DFT results

r2SCAN ΔSCF predicts that an O atom (neighbours Ga at 2.00 Å (which has 4 O), Zn at 2.08 Å (4 O), In at 2.09 Å (4 O), Zn at 2.14 Å (4 O); 3.72 Å from the defect) at interstitial H (charge -1; as H on metal; nearest metals Zn at 1.6 Å, Ga at 1.9 Å, Zn at 2.7 Å, Zn at 3.0 Å and Zn at 3.6 Å) in am-InGaZnO4 (remark: not checked against measurements; a learned potential made the glass; usually not the lowest form at this charge; without the cell's charged background, about 0.2 eV higher per unit of positive charge) has a ΔEB(O 1s) with respect to the pristine-film O average of 0.38 eV.